Computed values

Within WC, the (100) surface of VWMoGe6 in Fmm2 (4.6 Å film) is found to have a work function of 4.52 eV.
Neutral antisite Te on the S sublattice (site 6 of 7) in trigonal Ti2Mo2S7Te in P3m1, trigonal (cell size N_atoms = 36) was studied in HSE06+D3(BJ), where its density of states within about 0.4 eV of the Fermi level equals 0.211 states/eV per atom, its spin polarisation near the Fermi level equals 31.56 % and its largest spin moment on one atom equals 0.577 μB.
Sb substituting for Hf in Hf2Ge in I4/mcm (1 in 16) was studied in optB88-vdW, where its density of states within about 0.4 eV of the Fermi level equals 0.417 states/eV per atom.
Within TM, tetragonal ScAg2O4 in I4_1/a, tetragonal is found to have a density of states within about 0.4 eV of the Fermi level of 0.508 states/eV per atom.
Within HSEsol+SOC, the rhombohedral CsPtF6(11-20) surface in R-3m, rhombohedral (12.0 Å thin film) (remark: doubtful: it includes the strain energy of another functional's geometry) is found to have a surface energy of 0.07 J/m2.
Within r2SCAN, monoclinic La2AlGaO6 in P2_1/c, monoclinic is found to have a static dielectric constant of 26.9.
A neutral Te-site vacancy in a sheet of LaTe2S (cell size N_atoms = 32) was studied in r²SCAN+SOC (remark: doubtful), where its work function equals 5.01 eV.
Within vdW-DF-cx, Ag substituting for Ni in Ti2Pt2NiCuAl2 in P-4m2 (1 in 4) (remark: doubtful: it includes the strain energy of another functional's geometry) is found to have a substitution energy of 0.93 eV.
Neutral antisite Ti on the Rh sublattice in tetragonal YTi2Rh2 in I4/mmm, tetragonal (vs. pure elements, 25 atoms/cell) was studied in PBEsol, where its formation energy equals 2.52 eV.
the hexagonal TaMoN2(11-20) surface in P-6m2, hexagonal (5.7 Å thin film) was studied in r2SCAN, where its density of states within about 0.2 eV of the Fermi level equals 0.423 states/eV per atom.
the AlB2-type chromium diboride(11-20) surface (5.9 Å thin film) was studied in r²SCAN+rVV10, where its magnetic moment equals 0.14 μB/atom.
Mg substituting for Na (site 1 of 2) in Na2PbCdCl6 in R3 (1 in 8) was studied in r²SCAN-L (remark: doubtful: it includes the strain energy of another functional's geometry), where its substitution energy equals 1.39 eV.